Calculated properties

## free-standing (111) slab of monoclinic (P21/c) ZrO2 with 5 cation layers, adsorbate density 4 H2O/49 Å² on each face
r2SCAN+rVV10 results
remark: not checked against measurements
mean bond length in cation layer 1 (counted from the surface, mean of both faces): 2.145 Å
mean bond length in cation layer 2 (counted from the surface, mean of both faces): 2.140 Å
mean bond length in cation layer 3 (counted from the surface, mean of both faces): 2.141 Å

## isolated slab with 2 metal-atom layers built from bulk P42/nmc Hf0.5Zr0.5O2 in the (101) orientation, indexed on a 3.6 × 3.6 × 5.2 Å cell, Hf and Zr in alternate planes, in-plane lattice relaxed, with areas as cut, bare
r2SCAN+rVV10 results
remark: not checked against measurements; the film left that phase as it relaxed, and what it became depends on the search
mean bond length in cation layer 1 (counted from the surface, mean of both faces): 2.148 Å

## free-standing HfO2 slab (parent phase: antipolar orthorhombic Pbca, orientation: (001), cation layers: 6), 2 adsorbed H2O per face per 52 Å² surface unit cell, indices based on a 10.0 × 5.2 × 5.0 Å unit cell
r2SCAN+rVV10 results
remark: not checked against measurements; sensitive to the arrangement of H
mean bond length in cation layer 1 (counted from the face with the higher vacuum level): 2.101 Å
mean bond length in cation layer 2 (counted from the face with the higher vacuum level): 2.134 Å
mean bond length in cation layer 3 (counted from the face with the higher vacuum level): 2.133 Å
mean bond length in cation layer 4 (counted from the face with the higher vacuum level): 2.133 Å
mean bond length in cation layer 5 (counted from the face with the higher vacuum level): 2.133 Å
mean bond length in cation layer 6 (counted from the face with the higher vacuum level): 2.101 Å